Calculated properties

amorphous InGaZnO4 cooled from the melt at 3 K/ps, O atom (bonded to 4 In at 2.11 to 2.20 Å), quenched, defect-free, sample ID 4 | HSE06 on r2SCAN geometries (remark: such values missed their lab check; a learned potential made the glass) | ¹⁷O NMR quadrupolar coupling parameter C_Q -1.46 MHz